formula; symmetry; case; functional; remark; result
NaScNCl; R3m; neutral nitrogen vacancy, 52-atom supercell; r2SCAN meta-GGA; -; "theoretical widest gap near the Fermi level 1.754 eV; theoretical gap between filled and empty levels 0.460 eV"
Ni (nickel); Fm-3m; (111)-oriented surface, t_film = 13.8 Å; DFT (PBE); -; net magnetic moment 0.62 μB/atom
Cu3AgIn4S8; C2; -; DFT (PBE); doubtful: it includes the strain energy of another functional's geometry; energy of mixing from AgInS2 and CuInS2 in the Ama2 structure 2.493 meV/atom
high-temperature tetragonal niobyl phosphate; -; hafnium at the niobium position, 1/4 substitution; DFT (PBEsol); -; "lattice constant a 6.493 Å; lattice constant c 4.043 Å; mean distance from the doped site to its 5 nearest neighbours 2.021 Å; change in volume per atom 1.092 %"
CuInSn2O6; R3; -; DFT-LDA; -; density of states within about 0.4 eV of the Fermi level 0.138 states/eV per atom
alpha-NaH2N; Fddd; neutral N interstitial, 32-atom cell; DFT (PBEsol); -; "net spin moment of the cell 1 μB; largest spin moment on one atom 0.322 μB"
MgV2O6 (magnesium metavanadate); C2/m; -; HSE06 hybrid DFT; -; theoretical band gap 4.02 eV
(11-20)-oriented Ga2NAs surface; P3m1; t_film = 3.6 Å; PW91; doubtful: it includes the strain energy of another functional's geometry; surface energy 0.09 J/m2
alpha-PbO; P4/nmm; sheet, 1 layer; r2SCAN+rVV10; -; ionization energy 4.83 eV
HfTiN; Pmn21; -; AM05; doubtful: it includes the strain energy of another functional's geometry; formation energy -1.45 eV/atom
ordered MoS1.5Se0.5; C2/m; 2D sheet, layer number N = 1; rev-vdW-DF2; -; theoretical smallest direct gap 1.668 eV
wurtzite boron monoarsenide; P63mc; sulfur at the arsenic position, -2% (0001) epitaxial strain, dopant fraction 1/18; DFT (PBE); -; "lattice constant a 3.321 Å; lattice constant c 5.583 Å; mean distance from the doped site to its 4 nearest neighbours 1.998 Å; change in volume per atom -0.716 %"